First-principles data

Sr3O2F2 (R-3m) by r2SCAN meta-GGA -> net magnetic moment 0.00 μB/atom
Al2(CN2)3 (R-3c) by r2SCAN meta-GGA -> net magnetic moment 0.00 μB/atom
MgS5Br4 (P1) by r2SCAN+rVV10 -> formation energy -0.46 eV/atom
α-V2O5 by r2SCAN+U+rVV10 -> bulk modulus 79 GPa; vs experiment: bulk modulus 50 GPa
CrZr3N6 (Cmc21) by r2SCAN meta-GGA -> net magnetic moment 0.00 μB/atom
(10-1)-oriented Lu3C2 surface (C2/m) by r2SCAN meta-GGA -> surface energy 1.32 J/m2
In4TiS4 (P21/c) by r2SCAN+rVV10 -> density 4.39 g/cm³, energy above competing phases 152 meV/atom, cohesive energy 3.79 eV/atom
Pb3SiO5 (P21) by r2SCAN meta-GGA -> bulk modulus 34 GPa
FrRb11(OCN)11(SCN) (P1) by r2SCANh -> formation energy -1.02 eV/atom
KLiMgTe2 (P21/c) by r2SCAN meta-GGA -> formation energy -1.23 eV/atom
(101)-oriented In3TaO7 surface (C2221) by r2SCAN meta-GGA -> ionization energy 7.02 eV
Cr3Ru2InGe (P4/nmm) by r2SCAN meta-GGA -> density 8.66 g/cm³, energy above competing phases 190 meV/atom, cohesive energy 4.19 eV/atom, states at Fermi level 0.73 per eV per atom
Mg2Zn3TeS4 (R3m) by r2SCAN meta-GGA -> volume 22.6 Å³/atom
NiAu7 (Fm-3m) by revTPSS -> density 18.39 g/cm³, states at Fermi level 0.38 per eV per atom
(001)-oriented PdAuBi3 surface (Pm), slab: large by r2SCAN meta-GGA -> adsorption energy of H by r2SCAN 0.28 eV, adsorption energy of CO by r2SCAN -0.75 eV, adsorption energy of H less that of CO by r2SCAN 1.03 eV
SrCa2Al2N4 (Pnna) by DD-r2SCANH with spin-orbit coupling -> computed band gap 3.88 eV
Sc6SiS5 (C2/m) by r2SCAN meta-GGA -> bulk modulus 98 GPa
(0001)-oriented Fe8Ga surface (P-3m1) by RPBE -> adsorption energy of N by RPBE -0.75 eV
CaMg2Mn2(CN2)5 (C2/m) by r2SCAN+rVV10, without spin-orbit coupling, averaged at 300 K, over all directions -> mean hole mass 1.45 mₑ
(112)-oriented Y2ThGeON4 surface (I4/mcm) by r2SCAN meta-GGA -> surface energy 1.47 J/m2
(031)-oriented SrZn2 surface (Imma) by r2SCAN meta-GGA (remark: perhaps lowered by a distortion) -> surface energy 0.79 J/m2
CsCe24O48 (C2/m) by r2SCAN meta-GGA (remark: the magnetic order is undecided) -> net magnetic moment 0.01 μB/atom
AcCu3 (P-3) by r2SCAN+rVV10 -> volume 20.8 Å³/atom
RbSiTe2 (Fmm2) by r2SCAN meta-GGA -> shear modulus 6 GPa, Young's modulus 14 GPa